DFT results

Formula, Space group, Case, Functional, Remark, Result, measured
ordered Ge0.2Si0.8C, "I-4m2, tetragonal", "+2.4% biaxial strain in the (001) plane, other dimensions held", PBE, doubtful, hole conductivity effective mass (directional harmonic mean) 0.531 m0, -
K4AgAuSbP, "Cm, monoclinic", -, PBEsol, -, hole conductivity effective mass (directional harmonic mean) 1.394 m0, -
CdHgZn3Te5, "Cc, monoclinic", -, PBEsol, -, hole conductivity effective mass (directional harmonic mean) 0.129 m0; relative energy taking the Cm atomic ordering with 33% unlike-species pairs as zero 0.062 meV per atom, -
ordered Sc0.5In0.5N, "R-3m, rhombohedral", -, WC, -, hole conductivity effective mass (directional harmonic mean) 0.415 m0, -
RbNaPb2Cl6, P4/mmm, at 6 GPa, PBE+D3, -, hole conductivity effective mass (directional harmonic mean) 0.314 m0, -
LiCaP, P-62m, +2% biaxial strain in the (0001) plane, AM05, -, hole conductivity effective mass (directional harmonic mean) 0.317 m0; energy difference ΔE with respect to the unstrained lattice 4.756 meV per atom; avg. in-plane stress (+ = tension) 1.980 GPa, -
SrCaZrTiO6, "P-42c, tetragonal", -, r²SCAN+D3(BJ)-ATM, doubtful, hole conductivity effective mass (directional harmonic mean) 1.464 m0, -
β-NaFeO2-type ZnGeN2, -, -, PBE, -, hole conductivity effective mass (directional harmonic mean) 0.443 m0, -
Rb2ScAgCl6, "P4/mmm, tetragonal", +3% uniaxial strain along [110], PBE, -, hole conductivity effective mass (directional harmonic mean) 0.828 m0, -
CaSnCdO3, "P4mm, tetragonal", -, r2SCAN, -, hole conductivity effective mass (directional harmonic mean) 1.195 m0, -
ordered AlP0.5As0.5, "Cm, monoclinic", -, RPBE+D3, -, hole conductivity effective mass (directional harmonic mean) 0.302 m0, -
MgCdZn3Te5, "R3m, rhombohedral", -, PBE+D4, -, hole conductivity effective mass (directional harmonic mean) 0.261 m0, -
ZrTiPtSe6, "R3, rhombohedral", -, PBE, doubtful: the gap is so narrow that the bands may be inverted, hole conductivity effective mass (directional harmonic mean) 0.267 m0, -
B-Ta2O5, C2/c, -, r²SCAN+rVV10, -, hole conductivity effective mass (directional harmonic mean) 3.866 m0, -
ScIn3O6, "R3, rhombohedral", "+1.6% biaxial strain in the (0001) plane, other dimensions held", LAK, doubtful, hole conductivity effective mass (directional harmonic mean) 2.268 m0, -
beta-Li3AsO4, -, +0.5% biaxial strain in the (001) plane, PBE, -, hole conductivity effective mass (directional harmonic mean) 3.040 m0; energy difference ΔE with respect to the unstrained lattice 0.147 meV per atom; avg. in-plane stress (+ = tension) 0.704 GPa, -
tetragonal GeO2, -, -1% biaxial strain in the (001) plane, RPBE, -, hole conductivity effective mass (directional harmonic mean) 1.363 m0; energy difference ΔE with respect to the unstrained lattice 1.690 meV per atom; avg. in-plane stress (+ = tension) -2.634 GPa, -
PbGe2Si3N8, Pm, -, PBEsol, doubtful, hole conductivity effective mass (directional harmonic mean) 1.493 m0, -
Al4TeSe2S, P3m1, -, PBE+D3(BJ), -, hole conductivity effective mass (directional harmonic mean) 0.310 m0; isotropic shear modulus μ (Hill approximation) 18.63 GPa; E_Hill 46.43 GPa; C11 90.25 GPa; C12 23.62 GPa, -
La2ScAlO6, "I4/m, tetragonal", "+1.5% biaxial strain in the (100) plane, other dimensions held", PBEsol, -, hole conductivity effective mass (directional harmonic mean) 1.004 m0; energy difference ΔE with respect to the unstrained lattice 6.966 meV per atom; avg. in-plane stress (+ = tension) 6.448 GPa, -
ordered KCl0.5Br0.5, "C2/m, monoclinic", +2.25% shear strain between [100] and [010], optB88-vdW, -, hole conductivity effective mass (directional harmonic mean) 1.592 m0; energy difference ΔE with respect to the unstrained lattice 0.987 meV per atom; shear component of the stress tensor 0.426 GPa, -
CuInP2Se6, -, "sheet, -1% uniaxial strain along a shortest lattice vector", PBEsol, -, hole conductivity effective mass (directional harmonic mean) 0.493 m0; energy difference ΔE with respect to the unstrained lattice 0.577 meV per atom; uniaxial stress as force per unit width (positive for tension) -0.493 N/m, -
antiferrodistortive SrTiO3, -, -, PBEsol, doubtful, hole conductivity effective mass (directional harmonic mean) 1.515 m0, -
cubic AlSb, -, "+1% uniaxial strain along [111], other dimensions held", PBEsol, -, hole conductivity effective mass (directional harmonic mean) 0.171 m0; energy difference ΔE with respect to the unstrained lattice 0.897 meV per atom; uniaxial stress (tension positive) 1.012 GPa, unstrained AlSb (F-43m): hole mass = 0.4 m_e (mean value)
ordered InP0.25As0.75, "Pc, monoclinic", -, r2SCAN, -, hole conductivity effective mass (directional harmonic mean) 0.100 m0, -
CuTaS3, Pnma, "-2.25% uniaxial strain along [001], other dimensions held", PBEsol, doubtful, hole conductivity effective mass (directional harmonic mean) 1.849 m0, -
ScAl3O6, "R-3, rhombohedral", -, PBEsol, -, hole conductivity effective mass (directional harmonic mean) 1.276 m0; energy difference ΔE with respect to the R3 ordered configuration 14.93 meV per atom, -
K2PtC2, "P-3m1, trigonal", +3% uniaxial strain along [11-20], PBE, doubtful, hole conductivity effective mass (directional harmonic mean) 0.488 m0, -
CuScCl4, "P2/m, monoclinic", -, PBE+D3(BJ), doubtful, hole conductivity effective mass (directional harmonic mean) 2.183 m0, -
SnSi6C7, "R3m, rhombohedral", "+2% biaxial strain in the (0001) plane, other dimensions held", PBEsol, -, hole conductivity effective mass (directional harmonic mean) 0.619 m0; energy difference ΔE with respect to the unstrained lattice 14.20 meV per atom; avg. in-plane stress (+ = tension) 9.902 GPa, -
Ba2Bi2O2Se3, "C2/m, monoclinic", -1.5% uniaxial strain along [010], PBEsol, -, hole conductivity effective mass (directional harmonic mean) 0.562 m0; energy difference ΔE with respect to the unstrained lattice 1.362 meV per atom; uniaxial stress (tension positive) -1.063 GPa, -
Sr2ZrTiO6, "Pmm2, orthorhombic", at 8 GPa, PBEsol, doubtful, hole conductivity effective mass (directional harmonic mean) 1.331 m0, -